NaLiBe3O4 in C2/m, #12 / r2SCAN / net spin moment 0.0 μB/atom
PdAu19Tl9PbAs4P16 in Pm, #6 / r2SCAN / net spin moment 0.0 μB/atom
CeCu3Al4O12 in Im-3 / r2SCAN (remark: the magnetic order is undecided) / net spin moment 0.1 μB/atom
Cs2CuSbSe4 in Fddd / HSE06 / net spin moment 0.0 μB/atom